First-principles data

When GaYNa2S4 (I-4) is calculated with PBEsol (remark: doubtful: two programs disagree under PBEsol), the orientationally averaged effective hole mass (harmonic average) is 2.503 mₑ.
We ran PBEsol on Al2Ga3N4P (Cm) and found that its orientationally averaged effective hole mass (harmonic average) is 0.380 mₑ.
When Ba2SeH2 (I4/mmm) is calculated with r2SCAN+D3(BJ) (remark: doubtful), the orientationally averaged effective hole mass (harmonic average) is 2.043 mₑ.
When Mg3Te2Se (Immm) is calculated with PBEsol, the orientationally averaged effective hole mass (harmonic average) is 0.482 mₑ, the Voigt–Reuss–Hill shear modulus is 35.66 GPa, the VRH Young's modulus is 87.73 GPa, the Voigt-Reuss-Hill Poisson ratio ν_VRH is 0.230 and the v_L (polycrystal) is 4.645 km/s.
We ran v2-sregTM on KGeTaO5 (C2/c) and found that its orientationally averaged effective hole mass (harmonic average) is 2.438 mₑ.
We ran r²SCAN on Ba2SrCaS4 (P2/m) and found that its orientationally averaged effective hole mass (harmonic average) is 0.643 mₑ.
We ran PBEsol+D3 on Li2KSb (Pmmn) and found that its orientationally averaged effective hole mass (harmonic average) is 0.340 mₑ.
When Al4In3P7 (R3m) is calculated with vdW-DF-C09, the orientationally averaged effective hole mass (harmonic average) is 0.291 mₑ.